DFT results

* Tl<sub>2</sub>MnSiS<sub>4</sub> (space group P-1): r2SCAN+rVV10 shifted to the HSE06 gap refractive index n (λ → ∞) 2.44, optical dielectric constant 5.97, n(589 nm) 2.61, birefringence in the long-wavelength limit 0.070, birefringence Δn at 589 nm 0.086, Abbe number V<sub>d</sub> 11
* Cd<sub>5</sub>TeS<sub>4</sub> (space group I-4m2): HSE06 + spin-orbit coupling thermoelectric power of the undoped crystal at 600 K with density-of-states scattering -1013 uV/K
* Sr2Cu4GeP3 (space group P-4m2): DFT (r2SCAN) elastic constant C<sub>44</sub> 37.9 GPa
* La₂PuN₄ (space group Pbam): r2SCAN shifted to the HSE06 gap linear absorption coefficient (direct transitions, 589 nm) 17 per μm
* SrLaIr (space group P21/m): DFT (r2SCAN) EFG asymmetry parameter η at the La site 0.01
* Cs<sub>8</sub>I<sub>4</sub>Br<sub>3</sub> (space group C2/m): r2SCAN+rVV10 nearest-neighbour bond length d(Cs–Br) 3.65 angstrom, nearest-neighbour bond length d(Cs–I) 3.74 angstrom
* Ba<sub>3</sub>YIr<sub>2</sub>O<sub>9</sub> (space group P-3m1), iridium-193 Mössbauer spectra: DFT (r2SCAN) QS(Ir) -0.12 mm/s, principal EFG component V<sub>zz</sub> at the Ir site -0.78 ×10²¹ V/m², EFG asymmetry parameter η at the Ir site 0.00
* CuF3 (space group P6322): DFT (r2SCAN) square root of the c-axis mean-square displacement (MSD) of Cu at 298 K 0.062 angstrom, r.m.s. amplitude of thermal vibration of Cu transverse to the c-axis at T = 298 K 0.067 angstrom, square root of the c-axis mean-square displacement (MSD) of F at 298 K 0.091 angstrom, r.m.s. amplitude of thermal vibration of F transverse to the c-axis at T = 298 K 0.089 angstrom
* La<sub>7</sub>Rh<sub>4</sub>Pt (space group Cm): DFT (r2SCAN) principal EFG component V<sub>zz</sub> at the Pt site -8.09 ×10²¹ V/m², EFG asymmetry parameter η at the Pt site 0.53
* RbMgAuS<sub>2</sub> (space group Cmme): r2SCAN+rVV10 principal EFG component V<sub>zz</sub> at the Au site -53.2 ×10²¹ V/m², EFG asymmetry parameter η at the Au site 0.52, Au quadrupolar coupling magnitude 704 MHz, max. NQR freq. (Au) 368 MHz
* Ba<sub>2</sub>Ca<sub>2</sub>BiAsO (space group I4mm): HSE06 + spin-orbit coupling S<sub>a</sub> (undoped, 300 K) 0 uV/K
* TiTa(PO<sub>4</sub>)<sub>3</sub> (space group R3c), at T = 300 K: DFT (r2SCAN) frequency below which phonons contribute 90% of κ<sub>L</sub> 303 1/cm
* a-Ti<sub>0.8</sub>Hf<sub>0.2</sub>O<sub>2</sub> gate dielectric on 4H-SiC: r2SCAN with hybrid band edges (remark: a learned potential made the glass; this method failed a lab check: barrier for electrons) conduction band offset (insulator minus the semiconductor) -0.436 eV
* LaNi<sub>4</sub>Pt (space group Cmmm): r2SCAN + spin-orbit coupling magnetocrystalline energy 0.037 meV per magnetic atom, anisotropy field 2.8 T
* Nb<sub>2</sub>NiAu (space group P4/mmm): DFT (r2SCAN) EFG asymmetry parameter η at the Nb site 0.44
* Li<sub>2</sub>Cu<sub>2</sub>Br<sub>5</sub> (space group P-1): r2SCAN+rVV10 shifted to the HSE06 gap linear absorption coefficient (direct transitions, 589 nm) 9.8 per μm
* RbKOsCl<sub>6</sub> (space group P312): r2SCAN+rVV10 principal EFG component V<sub>zz</sub> at the Os site -35.7 ×10²¹ V/m², EFG asymmetry parameter η at the Os site 0.89, Os quadrupolar coupling magnitude 742 MHz, max. NQR freq. (Os) 417 MHz
* delta-diyttrium trisulfide (space group P2<sub>1</sub>/m): DFT (r2SCAN) polaronic electron mass 1.1 mₑ, polaron effective mass m<sub>p</sub>* (holes) 1.6 mₑ
* V<sub>2</sub>Pd<sub>8</sub>Ag (space group C2/m): r2SCAN + spin-orbit coupling magnetic anisotropy energy density 0.40 MJ/m³, magnetocrystalline energy 0.20 meV per magnetic atom, anisotropy field 3.9 T, hardness parameter κ 2.72, theoretical maximum energy product 14 kJ/m³
* InV<sub>2</sub>Cl<sub>6</sub> (space group P-31m): DFT (r2SCAN) Curie temperature (Tc) 178 K, magnetic transition temperature from mean-field theory (MFT) 206 K, Curie–Weiss temperature 206 K, magnon bandwidth 54 meV, spin wave stiffness D 310 meV Å², micromagnetic exchange stiffness 3.0 pJ/m
* U<sub>2</sub>N<sub>2</sub>Te (space group I4/mmm): DFT (r2SCAN) principal EFG component V<sub>zz</sub> at the N site -0.26 ×10²¹ V/m², EFG asymmetry parameter η at the N site 0.31, N quadrupolar coupling magnitude 0.129 MHz, max. NQR freq. (N) 0.107 MHz, principal EFG component V<sub>zz</sub> at the Te site -0.83 ×10²¹ V/m², EFG asymmetry parameter η at the Te site 0.51
* CsMn(CN)<sub>3</sub> (space group Fm-3m): DFT (r2SCAN) density of states at the Fermi level 0.20 per eV per atom
* anti-K2NiF4-type Ca<sub>4</sub>Bi<sub>2</sub>O, fluorine-on-oxygen substitution (FO), in the growth environment that most promotes this defect: r2SCAN+rVV10 with HSE06 band edges (remark: further charges may be stable) formation energy (E<sub>F</sub> = E<sub>g</sub>/2) -0.17 eV
* TbPaSe4 (space group C2/m): r2SCAN+rVV10 (remark: 4f levels left out) heat of formation with spin-orbit effects included -1.775 eV/atom